Calculated properties

- RbFeS2O8 (space group P-3): r²SCAN+U √⟨u_c²⟩ of O at 298 K 0.130 Å, root-mean-square displacement of oxygen perpendicular to the c axis at 298 K 0.109 Å